Simulation summary

Formula  Symmetry  Case  Theory  Volume [Å³/atom]
triclinic PdPtSe2S2  P-1, No. 2  -2% uniaxial strain along [001]  rev-vdW-DF2  20.8